- NbAu2 (#191), tin on the niobium site (Sn_Nb), site fraction 1/9: HSE06 hybrid DFT density of states within about 0.4 eV of the Fermi energy 0.369 states/eV per atom
- Au2AgIn2 (#59): HSE06 hybrid DFT density of states within about 0.4 eV of the Fermi energy 0.300 states/eV per atom